| formula | space group | theory | result |
|---|---|---|---|
| Ba$_{2}$Ta$_{2}$S$_{7}$ | C2/m | r2SCAN+rVV10 | gap slope with pressure -173 meV/GPa; calculated gap slope with log volume 2.60 eV; calculated least direct gap slope with log volume 2.61 eV; hydrostatic bulk modulus 15.1 GPa |
| Ga$_{2}$SnS$_{4}$ | Cccm | r2SCAN meta-GGA | gap slope with pressure -86.9 meV/GPa; calculated gap slope with log volume 3.56 eV; calculated least direct gap slope with log volume 1.79 eV; hydrostatic bulk modulus 41.0 GPa |
| Ag4SiP8 | I41/a | r2SCAN meta-GGA | gap slope with pressure 11.4 meV/GPa; calculated gap slope with log volume -0.91 eV; calculated least direct gap slope with log volume -1.37 eV; hydrostatic bulk modulus 80.0 GPa |
| C$_{6}$H$_{4}$CoN$_{4}$O$_{2}$ | P2$_{1}$2$_{1}$2$_{1}$ | r2SCAN+rVV10 | gap slope with pressure -20.4 meV/GPa; calculated gap slope with log volume 0.27 eV; calculated least direct gap slope with log volume 0.28 eV; log moment slope with log volume -0.01; hydrostatic bulk modulus 13.3 GPa |
| K$_{3}$CuH$_{4}$ | Pmmn | r2SCAN meta-GGA | gap slope with pressure 38.3 meV/GPa; calculated gap slope with log volume -0.76 eV; calculated least direct gap slope with log volume -0.92 eV; hydrostatic bulk modulus 19.8 GPa |
| C$_{10}$H$_{12}$S$_{4}$ | P$\bar{1}$ | r2SCAN+rVV10 | gap slope with pressure -57.2 meV/GPa; calculated gap slope with log volume 0.69 eV; calculated least direct gap slope with log volume 0.68 eV; hydrostatic bulk modulus 12.1 GPa |
| KBaPO$_{4}$ | Pnma | r2SCAN meta-GGA | gap slope with pressure 101 meV/GPa; calculated gap slope with log volume -6.15 eV; calculated least direct gap slope with log volume -6.06 eV; hydrostatic bulk modulus 61.0 GPa |
| Ba$_{2}$AuAs | Fm$\bar{3}$m | r2SCAN+rVV10 | gap slope with pressure -6.1 meV/GPa; calculated gap slope with log volume 0.26 eV; calculated least direct gap slope with log volume 0.48 eV; hydrostatic bulk modulus 41.8 GPa |
| Pb3Sb2Te2S4 | R-3m | r2SCAN+rVV10 | gap slope with pressure -88.6 meV/GPa; calculated gap slope with log volume 3.48 eV; calculated least direct gap slope with log volume 3.48 eV; hydrostatic bulk modulus 39.2 GPa |
| Ca$_{2}$GaVO$_{6}$ | P2$_{1}$/c | r2SCAN meta-GGA | gap slope with pressure 12.6 meV/GPa; calculated gap slope with log volume -2.40 eV; calculated least direct gap slope with log volume -2.56 eV; hydrostatic bulk modulus 190 GPa |
| SnP$_{2}$O$_{7}$ | P$\bar{1}$ | r2SCAN meta-GGA | gap slope with pressure 101 meV/GPa; calculated gap slope with log volume -4.22 eV; hydrostatic bulk modulus 41.9 GPa |
| Cd$_{2}$P$_{3}$I | C2/c | r2SCAN meta-GGA | gap slope with pressure 20.3 meV/GPa; calculated gap slope with log volume -1.04 eV; calculated least direct gap slope with log volume -1.17 eV; hydrostatic bulk modulus 51.4 GPa |
| ordered Ta$_{0.5}$Nb$_{0.5}$IrGe | Pm | r2SCAN meta-GGA | gap slope with pressure -3.0 meV/GPa; calculated gap slope with log volume 0.63 eV; calculated least direct gap slope with log volume 0.62 eV; hydrostatic bulk modulus 211 GPa |
| InTeF | P2$_{1}$/m | r2SCAN+rVV10 | gap slope with pressure -127 meV/GPa; calculated gap slope with log volume 2.69 eV; calculated least direct gap slope with log volume 1.48 eV; hydrostatic bulk modulus 21.1 GPa |
| Rb$_{2}$VBr$_{6}$ | Immm | r2SCAN+U+rVV10 | gap slope with pressure -55.5 meV/GPa; calculated gap slope with log volume 1.00 eV; calculated least direct gap slope with log volume 0.93 eV; log moment slope with log volume 0.11; hydrostatic bulk modulus 18.1 GPa |
| Ca3CoRhO6 | C2/c | r2SCAN+U | gap slope with pressure -3.8 meV/GPa; calculated gap slope with log volume 0.47 eV; calculated least direct gap slope with log volume 0.13 eV; log moment slope with log volume 0.04; hydrostatic bulk modulus 126 GPa |
| Ba$_{5}$PbS$_{6}$ | C2/m | r2SCAN+rVV10 | gap slope with pressure -67.3 meV/GPa; calculated gap slope with log volume 3.26 eV; calculated least direct gap slope with log volume 2.92 eV; hydrostatic bulk modulus 48.4 GPa |
| RbY$_{3}$F$_{10}$ | Fm$\bar{3}$m | r2SCAN meta-GGA | gap slope with pressure 0.2 meV/GPa; calculated gap slope with log volume -0.02 eV; calculated least direct gap slope with log volume -0.02 eV; hydrostatic bulk modulus 95.8 GPa |
| MgNiO3 | Pnma | r2SCAN+U | gap slope with pressure 6.9 meV/GPa; calculated gap slope with log volume -1.40 eV; calculated least direct gap slope with log volume -0.73 eV; hydrostatic bulk modulus 203 GPa |
| Rb$_{2}$CuCr$_{4}$O$_{14}$·2H$_{2}$O | P$\bar{1}$ | r2SCAN meta-GGA | gap slope with pressure -96.9 meV/GPa; calculated gap slope with log volume 1.55 eV; calculated least direct gap slope with log volume 1.60 eV; hydrostatic bulk modulus 16.0 GPa |
| Sr$_{11}$Cd$_{6}$Sb$_{12}$ | C2/m | r2SCAN+rVV10 | gap slope with pressure -36.5 meV/GPa; calculated gap slope with log volume 1.42 eV; calculated least direct gap slope with log volume 1.18 eV; hydrostatic bulk modulus 38.9 GPa |
| C$_{16}$H$_{22}$La$_{2}$O$_{14}$P$_{4}$ | P$\bar{1}$ | r2SCAN+rVV10 | gap slope with pressure -58.6 meV/GPa; calculated gap slope with log volume 1.89 eV; calculated least direct gap slope with log volume 2.04 eV; hydrostatic bulk modulus 32.2 GPa |
| InGeTe$_{3}$ | P$\bar{3}$1m | r2SCAN+rVV10 | gap slope with pressure -191 meV/GPa; calculated gap slope with log volume 4.37 eV; calculated least direct gap slope with log volume 2.66 eV; hydrostatic bulk modulus 22.9 GPa |
| Rb2BaMo2O8 | R-3m | r2SCAN meta-GGA | gap slope with pressure 0.5 meV/GPa; calculated gap slope with log volume -0.02 eV; calculated least direct gap slope with log volume -0.10 eV; hydrostatic bulk modulus 37.4 GPa |